We ran RPBE//rev-vdW-DF2 on CH2CH on O/Mo(110) at an O precoverage of 8.0 atoms/nm² (1.12 nm² cell) (remark: the same calculation in rev-vdW-DF2 missed its lab check on clean surfaces; the layer rearranges into a higher form than its reference, and a lower one may exist) and found that its formation energy (against CH4(g) and H2(g)) is 2.59 eV.

We ran HISS on substitutional N at the O site in amorphous InGaZnO4 quenched at 3 K/ps (at an O site originally bonded to Zn at 1.97 Å, In at 2.10 Å, In at 2.27 Å, In at 2.45 Å, Fermi level at the conduction band minimum, against ½N2 and ½O2) (remark: a learned potential made the glass; not checked against measurements, and a related check on crystals missed; a single hole may be bound too weakly; one site in one model) and found that its formation energy (charge 0) is 4.73 eV.

When an interstitial O2 in amorphous InGaZnO_x (In:Ga:Zn = 1:3:2) (mean over sites beside voids, Fermi level at the conduction band minimum, against O2 gas) is calculated with r2SCAN (remark: a learned potential made the glass; not checked against measurements, and a related check on crystals missed; without dispersion), the formation energy (charge 0) is 0.62 eV, the formation energy (charge -1) is 0.11 eV and the formation energy (charge -2) is -0.38 eV.

We ran DD-PBE0 on the N_O defect in a-In-Zn-O (In/Zn = 2/1) (at an O site originally bonded to Zn at 1.96 Å, Zn at 2.04 Å, In at 2.13 Å, In at 2.20 Å, Fermi level at the conduction band minimum, against ½N2 and ½O2) (remark: a learned potential made the glass; not checked against measurements, and a related check on crystals missed; a single hole may be bound too weakly; one site in one model) and found that its formation energy (charge 0) is 4.99 eV.

We ran HSE06 (relaxed in HSE06) on N on O's site in amorphous In2O3 (at an O site originally bonded to In at 2.12 Å, In at 2.12 Å, In at 2.18 Å, In at 2.25 Å, Fermi level at the conduction band minimum, against ½N2 and ½O2) (remark: a learned potential made the glass; not checked against measurements, and a related check on crystals missed; one site in one model) and found that its formation energy (charge +1) is 5.35 eV, its formation energy (charge 0) is 5.09 eV and its formation energy (charge -1) is 4.00 eV.

When a single N2 molecule in an interstitial position in amorphous 1:2 In-Ga oxide (at a site beside a void where it rests at charge 0 as an N2 molecule, with N bonded to no metal, and N bonded to no metal, Fermi level at the conduction band minimum, against N2 gas) is calculated with r2SCAN (remark: a learned potential made the glass; not checked against measurements; without dispersion; one site in one model), the formation energy (charge 0) is 1.17 eV.

When Si adatom on Al-terminated Al3Ta(110) is calculated with rev-vdW-DF2 (remark: this method missed its lab check), the formation energy (against SiH4(g) and H2(g)) is 0.38 eV.

When CH2CN/δ-Ni2Si(100) (Ni-terminated, axes b < a < c) is calculated with r2SCAN+rVV10//rev-vdW-DF2 (remark: the same calculation in rev-vdW-DF2 missed its lab check), the formation energy (against CH4(g), NH3(g) and H2(g)) is 2.85 eV.

We ran RPBE//rev-vdW-DF2 on CCHC(ads) on CN-precovered Rh(111) with a CN areal density of 2.0 × 10^14 cm⁻² (1.01 nm² cell) (remark: the same calculation in rev-vdW-DF2 missed its lab check on clean surfaces) and found that its formation energy (against CH4(g) and H2(g)) is 4.94 eV and its change in adsorption energy from the clean surface (positive if weaker) is 0.04 eV.

When Si-terminated TiSi(210) (lattice constants b < c < a) with adsorbed SiH2Br is calculated with rev-vdW-DF2 (remark: this method missed its lab check), the formation energy (against SiH4(g), HBr(g) and H2(g)) is -2.08 eV.

When the CH3CH2CH2 adsorbate on the Al/Co-terminated CoAl(110) facet is calculated with RPBE//rev-vdW-DF2 (remark: the same calculation in rev-vdW-DF2 missed its lab check), the formation energy (against CH4(g) and H2(g)) is 2.51 eV.

We ran rev-vdW-DF2 on Ru(0001) with adsorbed CH3C(CH2)(CH3)NH2 (remark: this method missed its lab check) and found that its formation energy (against CH4(g), NH3(g) and H2(g)) is 1.47 eV.

We ran RPBE//rev-vdW-DF2 on the PF2 adsorbate on the Al/Ni-terminated NiAl(110) facet (remark: the same calculation in rev-vdW-DF2 missed its lab check) and found that its formation energy (against HF(g), PH3(g) and H2(g)) is -0.84 eV.

When CH2C(CH2)N adsorbed on the Si-terminated TaSi2(10-12) surface is calculated with rev-vdW-DF2 (remark: this method missed its lab check), the formation energy (against CH4(g), NH3(g) and H2(g)) is 2.46 eV.

We ran r2SCAN+rVV10//rev-vdW-DF2 on Pt(111) with adsorbed CCHCHCHC (remark: the same calculation in rev-vdW-DF2 missed its lab check) and found that its formation energy (against CH4(g) and H2(g)) is 5.37 eV.

When SiCl2SiCl3/PtSi(011), Si-terminated, axes b < a < c is calculated with rev-vdW-DF2 (remark: this method missed its lab check), the formation energy (against HCl(g), SiH4(g) and H2(g)) is -5.24 eV.

When one H substituting for O in amorphous In-Ga-Zn oxide (In:Ga:Zn = 1:1:2) (mean over 4 sites with 2 In + 2 Zn around the site, Fermi level at the conduction band minimum, against ½O2 and ½H2) is calculated with HSE06 (remark: a learned potential made the glass; not checked against measurements; some of its traps are shallow in r2SCAN, and may ionise in a larger cell), the formation energy (charge -1) is 4.33 eV.

When adsorbed CH2CHCH2 on CoSi(100) (mixed Co/Si termination, SiCl precoverage 8.5 nm⁻²) (1.17 nm² cell) is calculated with optB88-vdW//rev-vdW-DF2 (remark: the same calculation in rev-vdW-DF2 missed its lab check on clean surfaces; the program warned about an electronic state; an adsorbed state may be short-lived; the search may have missed a lower arrangement of the layer), the formation energy (against CH4(g) and H2(g)) is 3.92 eV.

When H_i near the pseudomorphic Si0.5Ge0.5/Si(001) interface (8.1 Å into the Si0.5Ge0.5 from interface 1, bonded to 1 Ge + 1 Si at charge +1, bonded to 1 Si at charge -1, Fermi level at the VBM of Si0.5Ge0.5, against H2 molecules) is calculated with HISS (remark: one site in one model; not checked against measurements), the formation energy (charge +1) is 1.20 eV, the formation energy (charge 0) is 2.05 eV and the formation energy (charge -1) is 2.16 eV.

We ran r2SCAN on a lattice vacancy (VIr) in Ir (space group Fm-3m) (in a larger cell of 256 sites) (remark: this method missed its lab check on diffusion in compounds, but not in pure metals) and found that its formation energy is 1.62 eV.

When Sc(CH3C(O)CHC(CH2)O)(acac) adsorbed on Al/Sc-terminated Al3Sc(111) (acac: acetylacetonate) is calculated with rev-vdW-DF2 (remark: this method missed its lab check), the formation energy (against Sc(s), CH4(g), H2O(g) and H2(g)) is 4.54 eV.

We ran optB88-vdW//rev-vdW-DF2 on SiClOH adsorbed on Si-terminated hexagonal MoSi2(10-11) (remark: the same calculation in rev-vdW-DF2 missed its lab check) and found that its formation energy (against H2O(g), SiH4(g), HCl(g) and H2(g)) is -2.60 eV.

We ran RPBE//rev-vdW-DF2 on the SiHCl2 adsorbate on the Ni/Si-terminated NiSi(111) slab with a pre-existing Si adlayer of 2.6 atoms nm⁻² (1.16 nm² cell) (remark: the same calculation in rev-vdW-DF2 missed its lab check on clean surfaces) and found that its formation energy (against HCl(g), SiH4(g) and H2(g)) is -1.67 eV and its change in adsorption energy from the clean surface (positive if weaker) is 0.23 eV.

When interstitial H in the Si3N4/Si(001) interface region (0.5 Å into the Si from interface 1, bonded to 1 N at charge +1, bonded to 1 Si at charge -1, Fermi level at the VBM of Si, against H2 molecules) is calculated with HISS (remark: one site in one model; the H stays a proton, with its electrons on the stack's own atoms; not checked against measurements), the formation energy (charge 0) is 0.74 eV.

When atomic H adsorbed on Al-terminated θ-CuAl2(001) precovered with 15.7 Al per nm² (1.46 nm² cell) is calculated with rev-vdW-DF2 (remark: this method missed its lab check on clean surfaces), the formation energy (against H2(g)) is -0.08 eV and the change in adsorption energy from the clean surface (positive if weaker) is 0.01 eV.

We ran RPBE//rev-vdW-DF2 on TaCl adsorbed on N-terminated ε-TaN(10-11) (remark: the same calculation in rev-vdW-DF2 missed its lab check) and found that its formation energy (against Ta(s), HCl(g) and H2(g)) is -1.11 eV.

We ran optB88-vdW//rev-vdW-DF2 on RuF2* on mixed Ru/Si-terminated RuSi(110) (CsCl structure) (remark: the same calculation in rev-vdW-DF2 missed its lab check) and found that its formation energy (against Ru(s), HF(g) and H2(g)) is 0.62 eV.

We ran HSE06 on interstitial F in amorphous In-Ga-Zn oxide (In:Ga:Zn = 1:1:4) (at a site where it rests at charge -1 as a fluoride ion, with F bonded to Zn at 1.93 Å, Zn at 2.15 Å, Fermi level at the conduction band minimum, against ½F2) (remark: a learned potential made the glass; not checked against measurements; one site in one model) and found that its formation energy (charge -1) is -3.06 eV.

When hydrogen at an interstitial site near the junction of orthorhombic-phase Hf0.5Zr0.5O2(100) and amorphous SiO2 (2.8 Å into the amorphous SiO2 from interface 2, bonded to 1 O at charge +1, bonded to 1 Si + 1 Zr at charge -1, Fermi level at the VBM of orthorhombic Hf0.5Zr0.5O2, against H2 molecules) is calculated with HISS (remark: one site in one model; its depth differs with its charge; not checked against measurements), the formation energy (charge +1) is -3.44 eV and the formation energy (charge -1) is 5.28 eV.

When fluorine interstitial defect in a-Ga-Zn-O, Ga/Zn = 1/2 (at a site where it rests at charge -1 as a fluoride ion, with F bonded to Zn at 1.99 Å, Ga at 2.01 Å, Zn at 2.12 Å, Fermi level at the conduction band minimum, against ½F2) is calculated with DD-PBE0 (remark: a learned potential made the glass; not checked against measurements; one site in one model), the formation energy (charge -1) is -3.89 eV.

We ran optB88-vdW//rev-vdW-DF2 on MoO2(NH2)Br* on the Mo/N-terminated β-Mo2N(001) surface (remark: the same calculation in rev-vdW-DF2 missed its lab check) and found that its formation energy (against Mo(s), HBr(g), NH3(g), H2O(g) and H2(g)) is -5.92 eV.

When one C atom replacing Si in the vicinity of the SiO2/4H-SiC(1-100) interface (2.0 Å into the 4H-SiC from interface 1, at a site bonded to 4 C, Fermi level at the VBM of 4H-SiC, against graphite and Si) is calculated with HISS (remark: one site in one model; includes a wider rearrangement of the stack; not checked against measurements), the formation energy (charge +2) is 4.93 eV.